{"compound": "Pd2Pt3Ag4", "space_group": "Fmm2, orthorhombic", "method": "HISS", "volume per atom [Å³ per atom]": 16.0}
{"compound": "NbSi2", "space_group": "Cmcm", "method": "SG4", "electronic DOS in a window of about ±0.2 eV centered on the Fermi energy [states/eV per atom]": 0.428}
{"compound": "SrSiAs2", "space_group": "I-42d, tetragonal", "method": "HISS", "elastic stiffness constant C33 [GPa]": 48.18, "elastic stiffness constant C44 [GPa]": 24.57, "polycrystalline Poisson's ratio ν (Hill average)": 0.340, "polycrystalline P-wave velocity [km s⁻¹]": 4.223, "transverse elastic wave velocity in the polycrystal [km s⁻¹]": 2.082, "Debye temperature from elastic wave velocities [K]": 237.0}
{"compound": "GaCl2Br", "space_group": "C2/m", "system": "at 4.5 GPa", "method": "sX-LDA", "calculated E_g^dir [eV]": 4.637}
{"compound": "Cu2In2SeSTe2", "space_group": "C2, monoclinic", "method": "DFT-r2SCAN", "average distance from In to its 4 nearest neighbors [Å]": 2.694}
{"compound": "silver tetrachlorogallate", "space_group": "I-4, tetragonal", "method": "DFT-HSE06", "volume per atom [Å³ per atom]": 32.2}
{"compound": "Ba2GaTaO6", "space_group": "P4/mmm", "method": "DFT (LDA)", "remark": "doubtful: it includes the strain energy of another functional's geometry", "formation energy [eV/atom]": -3.09}
{"compound": "zirconium orthogermanate", "space_group": "Cmmm, orthorhombic", "system": "(001) in-plane biaxial strain of -1.5%", "method": "DFT-r2SCAN", "static dielectric constant κ": 22.7}
{"compound": "ZrSnO4", "space_group": "Pc, monoclinic", "method": "DFT-r2SCAN", "formation energy [eV/atom]": -2.77}
{"compound": "BaSrSe2O8", "space_group": "R-3", "method": "HISS+SOC", "elastic stiffness constant C13 [GPa]": 32.33, "elastic stiffness constant C33 [GPa]": 47.22, "elastic stiffness constant C44 [GPa]": 31.62, "polycrystalline Poisson's ratio ν (Hill average)": 0.307, "polycrystalline P-wave velocity [km s⁻¹]": 3.893, "transverse elastic wave velocity in the polycrystal [km s⁻¹]": 2.055}
{"compound": "B3 aluminium arsenide", "system": "+3% strain applied along the [110] axis", "method": "CHGNet 0.3.0 (machine-learned potential)", "E_strain [meV atom⁻¹]": 1.235, "uniaxial normal stress (compression negative) [GPa]": 0.567}
{"compound": "ZrTiPt2Si2", "space_group": "P-4m2", "method": "DFT-HSE06", "calculated E_g [eV]": 1.75}
{"compound": "Li5CdCu4", "space_group": "Cmmm, orthorhombic", "method": "DFT-HSE06", "calculated E_g [eV]": 0.00}
{"compound": "MgZr3N", "space_group": "Pmmm, orthorhombic", "method": "DFT-PBEsol", "remark": "without LO-TO splitting", "highest optical phonon frequency at Γ [cm^-1]": 584}
{"compound": "CsKRb2Mg4P4", "space_group": "I4mm, tetragonal", "system": "(100) in-plane biaxial strain of +1%", "method": "MACE-MPA-0+D3(BJ) (machine-learned potential)", "volume per atom [Å³ per atom]": 25.8}
{"compound": "ZB indium(III) phosphide", "system": "+3.6% shear deformation between [110] and [001]", "measured": "unstrained InP (cubic, F-43m): thermal conductivity = 70 W/(m K)", "method": "DFT-PBEsol", "remark": "doubtful", "direction-averaged lattice contribution to the thermal conductivity at room temperature [W/(m·K)]": 58.00, "mean phonon thermal conductivity κ_ph at room temperature, excluding phonon-isotope scattering [W/(m·K)]": 58.54}
{"compound": "CoNiW2P4", "space_group": "P-3m1, trigonal", "method": "DFT-r2SCAN", "room-temperature resistivity [μΩ cm]": 33.8}
{"compound": "CsNaMg2Sb2", "space_group": "P4mm, tetragonal", "method": "DFT-PBEsol", "remark": "doubtful", "static dielectric constant κ": 14.0}
{"compound": "ordered Hf0.25Zr0.75O2", "space_group": "P2/m, monoclinic", "method": "DFT-r2SCAN", "average distance from the Zr site to its 6 nearest neighbors [Å]": 2.105}
{"compound": "Hf2TaVC4", "space_group": "Cmmm, orthorhombic", "method": "PET-OMat-S (machine-learned potential)", "formation energy [eV/atom]": -0.72}
{"compound": "Mg2ZnO3", "space_group": "Cc, monoclinic", "system": "(001) in-plane biaxial strain of +2.4%, no out-of-plane cell relaxation", "method": "DFT-PBEsol", "calculated E_g^dir [eV]": 2.132}
{"compound": "D022 tantalum trialuminide", "space_group": "I4/mmm, tetragonal", "method": "EAM (force field)", "minimum optical phonon frequency ω_min at the Γ point (imaginary modes negative) [cm^-1]": 111.5}
{"compound": "ordered TiSi0.5Ge0.5", "space_group": "Pm, monoclinic", "method": "DFT-r2SCAN", "volume per atom [Å³ per atom]": 15.3}
{"compound": "LaYZn2In2", "space_group": "P-3m1, trigonal", "method": "PET-OMAD-S (machine-learned potential)", "formation energy [eV/atom]": -0.48}